DFT results

Crystal; Symmetry; System; Theory; Mean outward shift of the defect site's first shell of neighbours [Å]; Largest shift of a host atom [Å]
Ga2 Y1 Zn2; P4/nmm, No. 129; neutral antisite gallium on the zinc sublattice (Ga(Zn)) (4-fold site), 30-atom cell; r2SCAN; 0.029; 0.034
Al6 As1 N1 P4; Pm, No. 6; neutral antisite nitrogen on the phosphorus sublattice (N(P)) (site 1 of 4), 24-atom cell; r2SCAN; -0.110; 0.465
Ta4Nb2C3; P3m1; neutral Nb vacancy (site 2 of 2), 36-atom cell; r2SCAN; 0.061; 0.080
In4 Mg1 Se8 Sn1; R3m, No. 160; neutral indium vacancy (V(In)) (4-fold site), 28-atom cell; r2SCAN; 0.004; 0.305
Au2 Rh1 Sc3; P4/mmm, No. 123; neutral rhodium vacancy (V(Rh)), 24-atom cell; r2SCAN; -0.002; 0.050
Mo1 Ta2 V3; R-3m, No. 166; neutral antisite tantalum on the vanadium sublattice (Ta(V)), 24-atom cell; r2SCAN; 0.050; 0.053
Cr1 Mn3 S6; R-3, No. 148; neutral manganese vacancy (V(Mn)) (site 2 of 2), 30-atom cell; PBEsol; -0.025; 0.162
Ba1 Fe1 P1; P4/nmm, No. 129; neutral barium vacancy (V(Ba)), 24-atom cell; PBEsol; 0.000; 0.033